First-principles data

At the LAK on r2SCAN geometries level, an O atom (bonded to 4 In; 2.96 Å from the defect) at an O vacancy holding one H (charge +1; as H on metal; the missing O was bonded to 1 In and 2 Ga; nearest metals Ga at 1.8 Å, In at 1.9 Å, Ga at 2.8 Å, Ga at 3.3 Å and Ga at 3.4 Å) in amorphous In-Ga-Zn oxide (In:Ga:Zn = 2:3:1) (remark: such values missed their lab check; a learned potential made the glass) shows a ¹⁷O NMR quadrupolar coupling parameter C_Q of 1.66 MHz. At the rev-vdW-DF2 level, the band of the symmetric Si-H stretch of SiH3 bonded to Ge (one mode per cell) at the reacting site after the step SiH3CH3(g) → SiH3* + CH3* (at the two atoms of one dimer (bare Si and bare Ge)) on otherwise H-covered Si(001)-2×1 (2.4 nm² cell) (remark: the product may have lower forms) shows an average bond length for the stretching mode of 1.497 Å. According to PBEsol on rescaled r2SCAN geometries, Cl trapped at a vacancy of C in NbC in Fm-3m (Cl next to 6 Nb and 12 C, including the vacancy's formation, Cl taken from Cl2 gas, removed C referred to the pure element) (remark: not checked against measurements; the defect's cell may have distorted, which slightly raises its energy) has a solution energy E_sol excluding zero-point energy of 2.07 eV and a solution energy with zero-point vibrational energy (ZPVE) evaluated at the r2SCAN level of 2.11 eV. According to DFT (LDA), h-BN-like AlN with 8.33% Sb substitution on the cation sublattice, layers constrained to be planar (fully relaxed, single Al44Sb4N48 SQS) (remark: not checked against measurements) has a ΔE vs. wurtzite (B4) of 260.0 meV per formula unit. At the r2SCAN+rVV10 level, monoclinic (P21/c) Hf0.75Zr0.25O2 with Si on 6.25% of the cation sites (stress-free, one quasi-random Hf23Zr7Si2O64 cell) (remark: not checked against measurements) shows a bulk modulus K (VRH) of 207 GPa and a modulus of rigidity (Hill average) of 94 GPa. According to DD-r2SCAN, La on Hf's site next to Nb on Hf's site in monoclinic HfO2 in P21/c (in its lowest form at each charge) (remark: the supercell may bias an open shell's anisotropy; not checked against measurements) has a change in formation energy per unit tensile biaxial strain in the (001) plane for charge state +1 with the Fermi level at the valence band maximum of -148 meV/% and a strain coefficient of the formation energy for uniaxial stress along [100], tension positive, charge state q = +1, EF = VBM of 13 meV/%. At the DFT (r2SCAN) level, fcc Cu Σ5(310)[001] STGB (W on a host site at the boundary) (0.20 nm² of GB area per W atom, stretched perpendicular to the GB plane at 0 K, in-plane lattice parameters fixed, bicrystal of 40 sites, 3.6 Å minimum width, GBs 12 Å apart, strain measured from the undoped bicrystal length, tension taken as positive) shows a normal stress at 18% strain of 21.3 GPa and a normal stress at 19.5% strain of 21.9 GPa. At the DFT (r2SCAN) level, an O atom (bonded to 2 Ga and 2 Zn; to 2 Ga and 1 Zn without the defect; 3.46 Å from the defect) at an O vacancy holding one H (charge -1; as H on metal; the missing O was bonded to 2 Ga and 1 Zn; nearest metals Zn at 1.7 Å, Ga at 1.7 Å, Ga at 2.1 Å, Zn at 3.4 Å and Ga at 3.5 Å) in a-GaZnO (Ga:Zn = 1:1) (remark: such values missed their lab check; a learned potential made the glass; metals trap two of the electrons; the sign means little, as η is near 1) shows a ¹⁷O NMR quadrupolar coupling parameter C_Q of -2.59 MHz and an asymmetry parameter η of the electric field gradient tensor of 0.91. According to PBEsol ΔSCF on HSE06 geometries, an O atom (bonded to 3 Hf at 2.03 to 2.29 Å; 2.4 Å from the defect's centre; 3.2 Å into the amorphous HfO2 from the SiO2/HfO2 interface nearest the channel's upper face) at an O vacancy (charge 0; 2.9 Å into the amorphous HfO2 from the SiO2/HfO2 interface nearest the channel's upper face) in a stack of HfO2/SiO2 on Si(110) (remark: atoms' shifts narrowly missed their lab check; one small model of the interface; includes this model's interface dipole) has a final-state (core-hole screening) term of the O 1s binding-energy shift relative to the average line in the amorphous SiO2 on the channel's top face without the defect of -1.37 eV. According to DFT-PBEsol, the solute element W at the (111)-oriented free surface of rhodium metal (Rh) in Fm-3m, cubic (surface: vicinal (332) (unreconstructed), step: B (close-packed, triangular microfacet), terrace width: 12.3 Å, line density: 1 W/8.0 Å of step, site: substitutional W_Rh (top layer, step foot)) (remark: converged only to about 0.04 eV) has a work function change relative to the clean surface of 0.06 eV. At the PBEsol (partly with r2SCAN force constants) + T-matrix and Boltzmann transport level, interstitial Ni in wurtzite GaN in P63mc (neutral, averaged over directions) (remark: the same calculation in r2SCAN missed its lab check; rough, as an atom is too loosely held to be harmonic) shows a defect density required to reduce the lattice thermal conductivity by 10% at 300 K of 3.5e+18 cm⁻³ and a defect density required to reduce the lattice thermal conductivity by 50% at 300 K of 4.2e+19 cm⁻³. According to HSE06 on r2SCAN geometries, an O atom (bonded to 1 In and 2 Ga; 3.47 Å from the defect) at an O vacancy (charge +2; the missing O was bonded to 1 In and 2 Ga; nearest metals In at 2.2 Å, Ga at 2.4 Å, Ga at 3.2 Å, In at 3.7 Å and Ga at 3.8 Å) in amorphous mixed oxide of indium, gallium and zinc in the atomic proportions 3:2:1 (remark: such values missed their lab check; a learned potential made the glass) has a ¹⁷O NMR quadrupolar coupling parameter C_Q of 5.54 MHz. According to PBEsol ΔSCF on HSE06 geometries, a Si atom (bonded to 1 H at 1.47 Å, 1 O at 1.66 Å and 2 N at 1.70 to 1.71 Å; 2.1 Å from the defect's centre; 3.5 Å into the amorphous Si2N2O from the interface) at an N vacancy (charge 0; spin moment 1 μB; 2.7 Å into the amorphous Si2N2O from the interface) in a stack of Si2N2O layer on the (001) surface of silicon (remark: atoms' shifts narrowly missed their lab check; one small model of the interface; the mean of any spin-split line; atoms move off their sites; the frozen core made Si's shifts 12% too large in test molecules) has a ΔEB(Si 2p) relative to the same atom in the defect-free system of 0.03 eV. According to r2SCAN with a full core hole, an O atom (neighbours Ga at 1.89 Å (which has 4 O), Zn at 1.95 Å (4 O), Ga at 1.95 Å (5 O); 2.87 Å from the defect) at an O vacancy (charge +2; the missing O was bonded to 1 In, 1 Ga and 2 Zn; nearest metals Zn at 2.6 Å, Zn at 2.9 Å, Ga at 3.1 Å, In at 3.1 Å and In at 3.4 Å) in amorphous mixed oxide of indium, gallium and zinc in the atomic proportions 3:1:2 (1 eV broadening, energies calibrated against the measured ZnO peak) (remark: such values missed their lab check; a learned potential made the glass; includes a lasting rearrangement of the glass) has a photon energy at which the O K-edge absorption cross section first reaches 0.25 Mb of 532.31 eV, an O K-edge XAS intensity-weighted average energy (IWAE, 528–548 eV) of 538.52 eV, a location of the 1st of 3 maxima in the O K-edge absorption cross-section of 534.7 eV, an E_peak (O K-edge XAS, 2nd of 3 peaks) of 537.8 eV and an O K-edge absorption peak energy (3rd of 3 peaks) of 541.0 eV. According to hybrid DFT (HSE06), Sc on Sn's site in rutile SnO2 in P42/mnm (charge +1, spin 1, about C2v symmetry, nucleus: O with 2 Sn at 2.06 Å and 1 Sc at 2.08 Å, 2.9 Å from the atom with the most spin, mean of 2 alike) has a PAW-sphere p spin population of the atom of 0.041 electrons. At the ωB97M-V/SMD//B3LYP-D4 level, attack by HF2⁻(aq) on the SiON model cluster Si(OH)3-OSi(NH2)3 with rupture of the Si–O bond (1 M etchant, 3 more waters treated explicitly, associative channel) (remark: this method missed its lab check) shows an activation free energy at 25 °C (largest rise from the reactants or any earlier minimum) of 41.7 kJ mol⁻¹, a log10 of the Eyring rate constant per bond (s⁻¹) at 25 °C and 1 M etchant of 5.5 and a log10 of the bimolecular Eyring rate constant per bond (L mol⁻¹ s⁻¹, 25 °C, dilute limit) of 7.5. According to r2SCAN+rVV10, the reaction H2O → OH* + H* (dissociative adsorption) on bare Ti(0001) (1.19 nm² cell) (remark: r2SCAN+rVV10's magnetism here may be an artefact) has a TS bond length of the H–O bond that is cleaved of 1.07 Å and a lower bound on the imaginary frequency of the transition state of 323 1/cm. According to a collision-limit estimate on CCSD(T)//PBE0-D3(BJ), the gas-phase reaction Mn(SiH3)(CO)5 → Mn(SiH3)(CO)4 + CO (remark: not checked against measurements; a large T1 diagnostic) has a log10 of the upper limit to the high-pressure-limit rate constant (s⁻¹) at 200 °C of -2.6, a log10 of the upper limit to the high-pressure-limit rate constant (s⁻¹) at 300 °C of 1.1 and a log10 of the upper limit to the high-pressure-limit rate constant (s⁻¹) at 400 °C of 3.7. At the LC-ωPBE-D3(BJ)/SMD//B3LYP-D4 with no outer waters level, the formation of [V(C5H7O2)(H2O)4]²⁺ and 2 H2O from [V(H2O)6]³⁺ and C5H7O2⁻ in aqueous solution (ligand, in any protonation state: acetylacetonate) (remark: the same calculation in ωB97M-V/SMD missed its lab check; the method's mean absolute error on like measurements is 10.4 log units) shows a common logarithm of the equilibrium binding constant at 25 °C of 27.0. At the optB86b-vdW level, a bilayer of GaSe-type Ga2SSe (S-Ga-Ga-Se from the bottom) on GaS midway between AbbA BccB and AbbA CaaC stacking (sites lettered from the bottom, anions in capitals, strained to a common lattice) (remark: not checked against measurements; sensitive to the choice of valence shells) shows an E − E(AbbA BccB) of 14.72 meV per unit cell and a van der Waals gap (distance between facing atomic planes) of 3.228 Å. At the r2SCAN ΔSCF on r2SCAN+rVV10 geometries level, an O atom (in CO; bonded to C) of the adsorbed product of the step Ni(CO)4 → Ni(CO)3* + CO* on adsorbate-free Al (111) facet (coverage 0.91 × 10¹⁴ cm⁻²) (remark: its lab check passed, but had no case like this; the product may have lower forms) shows an O 1s BE (vs. EF, one-point calibration to experiment) of 532.54 eV. At the PBE0-D3(BJ)//ωB97X-D3(BJ) level, an intermediate of the gas-phase ligand exchange Rh(EtCp)(CO)2 + AlH3 → RhH(CO)2 + AlH2(EtCp) (in the singlet state, with the new bonds and those yet to be cleaved) (remark: not checked against measurements) shows a ΔH_298 with respect to the isolated reactants of -63.5 kJ mol⁻¹. According to harmonic transition-state theory on rev-vdW-DF2, HCOOH* dissociation to CHOH* + O* on O/Mo(110) with an initial coverage of 6.2 O atoms/nm² (periodic surface cell of 1.12 square nanometres) (remark: this method missed its lab check on clean surfaces' barriers; the barrier may be too high, as the path starts above the reactants' lowest state) has a base-10 logarithm of the forward reaction rate constant in s⁻¹ at 200 °C of 8.6, a base-10 logarithm of the forward reaction rate constant in s⁻¹ at 300 °C of 9.4 and a base-10 logarithm of the forward reaction rate constant in s⁻¹ at 400 °C of 10.0. At the HSE06 on r2SCAN geometries level, α-Ga2O3 (R-3c) with Si on 6.25% of the Ga sites (2.6×10²¹ cm⁻³) (periodic array of neutral dopants, at the undoped r2SCAN lattice, no spin-orbit coupling) (remark: this method missed its lab check) shows a rigid-band optical mass m*_opt along c of the undoped crystal at matched electron density of 0.538 m₀ and a m*_opt ⊥ c (undoped host, rigid bands, same n) of 0.501 m₀. At the r2SCAN-D4//ωB97X-D3(BJ) level, the gas-phase dissociative ionization e⁻ + AlMe2(iPr-amd) → AlMe2 + iPr-amd⁺ (rearranged) + 2 e⁻ (iPr-amd: N,N'-diisopropylacetamidinato) (remark: not checked against measurements) shows a 0 K thermochemical threshold energy of 10.68 eV. At the RPBE on r2SCAN geometries level, the point defect Zr(Nb) in diniobium nitride (Nb2N) in P-31m, trigonal (chemical potentials bounded by the elemental phases or spontaneous vacancy formation, competing compounds not considered) (remark: not checked against measurements) shows a heat of solution of bulk zirconium at the Nb-rich limit of -0.51 eV and a heat of solution of bulk zirconium at the N-rich limit of -1.73 eV. At the DFT-PBEsol level, scandium trialuminide (Al3Sc) in Pm-3m, cubic (L12 structure, uniaxial-strain loading normal to (110) (transverse strains zero)) (remark: not checked against measurements; in r2SCAN an instability sets in before the peak) shows a theoretical strength σth without Poisson contraction (uniaxial strain, first Cauchy stress peak) of 15.5 GPa and an ε_eng at peak tensile stress of 36 %. At the DFT (r2SCAN) level, platinum (Pt) in Fm-3m, cubic (tensile axis ∥ [100], all other σij = 0) (remark: a lower, probably false magnetic state was set aside) shows a strain energy at 1% tensile strain of 0.6 meV/atom, a strain energy at 2.5% tensile strain of 3.8 meV/atom and a strain energy at 5% tensile strain of 15.8 meV/atom. At the r2SCAN+rVV10 level, the reaction P=O + HCl → P(Cl)-OH of one molecule with one P=O bond in phosphosilicate glass with one P to eight Si (modelled as Si32P4O74) (at one 1.45 Å bond picked as typical, with the attacked P bonded to O at 1.45, O at 1.57, O at 1.57 and O at 1.58 Å, and the double bond's O to 1 P) (remark: this method missed its lab check on reaction energies; the glass is a bond-switching model) shows a ΔG_rxn (25 °C, each gas at 1 bar) of 1.32 eV, a ΔG_rxn (400 °C, each gas at 1 bar) of 1.90 eV and a ΔG_rxn (900 °C, each gas at 1 bar) of 2.66 eV. According to HSE06 on r2SCAN+rVV10 geometries, La-substituted Pbca ZrO2 (antipolar orthorhombic), La/(all cations) = 6.25%, compensating O vacancy site fraction = 1.56% (epitaxially strained to the (001) plane of the polar phase at +2% biaxial strain, in its own lowest-energy orientation, single Zr30La2O63 SQS) (remark: not checked against measurements) has a ΔE relative to the polar Pca2_1 film of -3.5 meV per formula unit. According to optB88-vdW//rev-vdW-DF2, Hf(HBr)(NH2)Br3 adsorbed on Hf/N-terminated HfN(100) (remark: the same calculation in rev-vdW-DF2 missed its lab check) has a formation energy w.r.t. Hf(s) + HBr(g) + NH3(g) + H2(g) of -10.09 eV. At the RPBE//rev-vdW-DF2 level, the reaction HF* → F* + H* on Al/Cu-terminated η2-CuAl(001) (axes b < c < a) shows an Ea from the adsorbed reactant of 0.13 eV and an apparent activation energy relative to the gas-phase reactant of -0.03 eV.